First-principles data

BiCuSe2 in Pmmn (+0.8% biaxial strain in the (010) plane) was studied in PBE+D3(BJ) (remark: doubtful), where its strain normal to the (010) plane equals -1.086 %. Within PBEsol, Ag4CuNiSn2 in Pm (-3.6% biaxial strain in the (010) plane) is found to have a strain normal to the (010) plane of 4.234 %. IrRu3O8 in Cmmm (-1% biaxial strain in the (010) plane) was studied in r2SCAN, where its strain normal to the (010) plane equals 0.524 %. CaCu3Zn2 in Cmmm (-1% biaxial strain in the (010) plane) was studied in PBE (remark: doubtful), where its strain normal to the (010) plane equals 1.136 %.